Computed values

Q: What does r2SCAN+rVV10 give for the reaction Si-H + HCl → Si-Cl + H2 of one molecule with one Si-H bond in a-SiCN:H with 21 at.% H (modeled as Si₄₆N₃₂C₂₆H₂₈) (at one 1.5 Å bond picked as typical, with the attacked Si bonded to H at 1.50, C at 1.82, C at 1.84 and C at 1.88 Å, and the leaving H to 1 Si, in the product) (remark: the glass is a bond-switching model)?
A: The distance from the attacked Si to the molecule's Cl is 2.12 Å.